Calculations on Ba₂CaMoO₆ (#225) with SCAN yield a computed bandgap energy of 2.47 eV. With PBEsol, we obtain for bismuth scandate (BiScO₃) (#62) (under uniaxial strain of +1.5% in the [100] direction) a CBM effective mass of 0.55 mₑ. With r2SCAN, we obtain for Bi4O4SeTe (C2/m) (remark: doubtful: it includes the strain energy of another functional's geometry) an E_form of -1.04 eV atom⁻¹. With PBE, we obtain for Rb₆InAlO₆ (#8) a calculated density of 4.071 g/cm³, an average nearest-neighbor distance ⟨dNN⟩ of 2.296 Å, a length of lattice vector a of 7.436 Å, a cell length b of 11.88 Å, a lattice constant c of 7.090 Å and a β (conventional cell) of 102.1 degrees.